Simulation summary

Ba2NiZnN (P4/mmm) | DFT-r2SCAN | nearest neighbours (Ni–N): 1.78 Å | nearest neighbours (Ba–N): 2.91 Å | nearest neighbours (Zn–Zn): 3.24 Å
Eu(OH)F (C2/m) | DFT-r2SCAN | nearest neighbours (O–H): 0.96 Å | nearest neighbours (Eu–O): 2.41 Å | nearest neighbours (Eu–F): 2.45 Å
CaAc₂TcO₆ (P2₁/c) | DFT-r2SCAN | nearest neighbours (Tc–O): 2.03 Å | nearest neighbours (Ca–O): 2.28 Å | nearest neighbours (Ac–O): 2.50 Å
AgPuF₅ (C2/c) | r2SCAN+U | nearest neighbours (Pu–F): 2.12 Å | nearest neighbours (Ag–F): 2.33 Å
SrCa₃Mn₃TiO₁₂ (Amm2) | r2SCAN+U | nearest neighbours (Mn–O): 1.84 Å | nearest neighbours (Ti–O): 1.89 Å | nearest neighbours (Ca–O): 2.57 Å | nearest neighbours (Sr–O): 2.70 Å
SrRu₂Al₁₀ (Cmcm) | DFT-r2SCAN | nearest neighbours (Ru–Al): 2.58 Å | nearest neighbours (Al–Al): 2.60 Å | nearest neighbours (Sr–Al): 3.20 Å
Ni3(O2)4 (R-3) | r2SCAN+U | nearest neighbours (O–O): 1.38 Å | nearest neighbours (Ni–O): 2.00 Å
V3Fe (P4/mmm) | DFT-r2SCAN | nearest neighbours (V–Fe): 2.54 Å | nearest neighbours (V–V): 2.54 Å
Pd₃AuTe₈ (C2/m) | r2SCAN+rVV10 | nearest neighbours (Pd–Te): 2.71 Å | nearest neighbours (Au–Te): 2.78 Å
La₂MnC₄ (Ibam) | DFT-r2SCAN | nearest neighbours (C–C): 1.35 Å | nearest neighbours (Mn–C): 2.07 Å | nearest neighbours (La–C): 2.56 Å
Ba₂SrSn₂ (P4/mbm) | DFT-r2SCAN | nearest neighbours (Sn–Sn): 2.93 Å | nearest neighbours (Sr–Sn): 3.59 Å | nearest neighbours (Ba–Sn): 3.69 Å
SrCaNF (R3m) | DFT-r2SCAN | nearest neighbours (Ca–N): 2.41 Å | nearest neighbours (Sr–N): 2.51 Å | nearest neighbours (Ca–F): 2.63 Å
K₂ScUTe₄ (P2/m) | r2SCAN+rVV10 | nearest neighbours (Sc–Te): 2.98 Å | nearest neighbours (U–Te): 3.15 Å | nearest neighbours (K–Te): 3.41 Å
PaMnH₆ (R3̄m) | DFT-r2SCAN | nearest neighbours (Mn–H): 1.58 Å | nearest neighbours (Pa–H): 2.33 Å
CrTaO₄ (P2₁/c) | r2SCAN+U | nearest neighbours (Ta–O): 1.95 Å | nearest neighbours (Cr–O): 1.99 Å
CaAg₂Au (Cmcm) | DFT-r2SCAN | nearest neighbours (Ag–Ag): 2.77 Å | nearest neighbours (Ag–Au): 2.80 Å | nearest neighbours (Ca–Au): 3.00 Å
Na₃TiIr₃S₈ (R3̄m) | DFT-r2SCAN | nearest neighbours (Ir–S): 2.38 Å | nearest neighbours (Ti–S): 2.47 Å | nearest neighbours (Na–S): 2.85 Å
Ag₁₅ZnIn₄ (P4/mmm) | DFT-r2SCAN | nearest neighbours (Ag–Ag): 2.83 Å | nearest neighbours (Ag–Zn): 2.83 Å | nearest neighbours (Ag–In): 2.95 Å
TlH2I (Pmmn) | r2SCAN+rVV10 | nearest neighbours (H–H): 0.75 Å | nearest neighbours (Tl–H): 3.20 Å | nearest neighbours (Tl–I): 3.27 Å
Ca2CuAl7 (P-4m2) | DFT-r2SCAN | nearest neighbours (Al–Al): 2.56 Å | nearest neighbours (Cu–Al): 2.56 Å | nearest neighbours (Ca–Al): 3.23 Å
TaI₂Br₃ (Pmmn) | r2SCAN+rVV10 | nearest neighbours (Ta–Br): 2.42 Å | nearest neighbours (Ta–I): 2.64 Å
Y₆Ni₂Ru (Immm) | DFT-r2SCAN | nearest neighbours (Ni–Ni): 2.21 Å | nearest neighbours (Y–Ni): 2.70 Å | nearest neighbours (Y–Ru): 2.80 Å
Na₂CuNbS₄ (P4̄2m) | r2SCAN+rVV10 | nearest neighbours (Nb–S): 2.30 Å | nearest neighbours (Cu–S): 2.32 Å | nearest neighbours (Na–S): 2.82 Å
Na₄Cd₂Si₃O₁₀ (C2/c) | DFT-r2SCAN | nearest neighbours (Si–O): 1.60 Å | nearest neighbours (Cd–O): 2.23 Å | nearest neighbours (Na–O): 2.23 Å